compound, symmetry, case, functional, remark, result
As1 In3 P2, Imm2, -, PET-MAD-S 1.6 (machine-learned potential), -, formation energy -0.38 eV per atom
Cl4 Cs6 O1, R-3c, -1% uniaxial strain along [0001], DFT (PBEsol), doubtful, harmonic average of the effective mass of holes over crystal directions 4.835 m0